DFT results

orthorhombic CsUTiTe5 (#51); PBEsol; mean density of states in a window of roughly ±0.4 eV centred on E_F 0.931 states/eV per atom; spin polarization around the Fermi energy 60.61 %; largest atomic spin magnetic moment 1.704 μB
PtHg4Cu3 (Pmmm); r2SCAN+SOC; mean density of states in a window of roughly ±0.4 eV centred on E_F 0.289 states/eV per atom
tetragonal Sc2Cu2Bi (#127), neutral vacant Bi site (VBi), simulation box of 30 atoms; GAM; mean density of states in a window of roughly ±0.4 eV centred on E_F 0.719 states/eV per atom
orthorhombic NbV3Mo2Si4 (#38); PBEsol; mean density of states in a window of roughly ±0.4 eV centred on E_F 0.784 states/eV per atom; energy of mixing ΔE_mix (reference states: Nb2MoSi2 and V2MoSi2, both in space group P4/mbm) 16.86 meV per atom
güggenite (MgCu2O3); HSE12; mean density of states in a window of roughly ±0.4 eV centred on E_F 0.169 states/eV per atom
tetragonal Rb2PdF5 (#123), neutral vacant F site (VF) (6-fold site), simulation box of 32 atoms; PBEsol; mean density of states in a window of roughly ±0.4 eV centred on E_F 0.099 states/eV per atom
Y3Sb2Se (P-3m1), I substituting for Se, 1 in 4; r²SCAN; mean density of states in a window of roughly ±0.4 eV centred on E_F 0.351 states/eV per atom
orthorhombic InGa2N2As (#44), neutral vacant Ga site (VGa) (next to 4 N), simulation box of 30 atoms; r2SCAN+SOC; mean density of states in a window of roughly ±0.4 eV centred on E_F 0.160 states/eV per atom